Simulation summary

| formula | symmetry | case | method | remark | defect formation energy [eV] |
|---|---|---|---|---|---|
| Ge7Si4C | Cm | neutral Ge vacancy (site 6 of 7), 36-atom cell, from the pure elements | hybrid DFT (HSE06) | doubtful: it includes the strain energy of another functional's geometry | 3.63 |
| Mg4Rh7As6 | Im-3m | neutral Rh vacancy (4-fold site), 34-atom cell, from the pure elements | DFT (PBEsol) | - | 1.43 |
| Ge2PV6 | P31m | neutral vacancy on the vanadium sublattice (v_{V}) (14-fold site), 27-site supercell, all Δμ = 0 relative to the elemental phases | rev-vdW-DF2 | doubtful: it includes the strain energy of another functional's geometry | 1.12 |
| SiSn | C2 | neutral vacancy on the Sn sublattice (V_{Sn}) (site 3 of 3), 30-atom cell, Sn-rich growth conditions | vdW-DF3-opt2 | doubtful: it includes the strain energy of another functional's geometry | 1.83 |